First-principles data

With rev-vdW-DF2, we obtain for SnInAg3AuNi6 [#156] (remark: doubtful: it includes the strain energy of another functional's geometry) an energy of mixing from Ni6AuAg3In2 and Ni6AuAg3Sn2 in the P3m1 structure of -1.875 meV/atom.
Calculations on a neutral oxygen monovacancy (VO) (site 3 of 3) in ZrBaSiO5 [#15] (32-site supercell) with BEEF-vdW yield a theoretical widest gap near the Fermi level of 2.071 eV and a theoretical gap between filled and empty levels of 2.071 eV.